Calculated properties

SrCaZrTiO6 [I-4] by DFT-PBE (remark: doubtful: the cell and its end members may not have kept one structure) => enthalpy of mixing ΔH_mix from the I4/m end members Sr2ZrTiO6 and Ca2ZrTiO6 3.038 meV atom⁻¹